Compound & Case & Functional & Remark & E$_{TS}$ relative to the gas-phase reactant [eV] \\
\hline
Si$_2$H$_6$* → SiH$_3$SiH$_2$* + H* on Mo(110) precovered with 10.7 F/nm² & 1.12 nm² of surface per periodic cell & RPBE//rev-vdW-DF2 & the layer has a lower arrangement that the search missed; any barrier to entering the layer is left out & 0.39 \\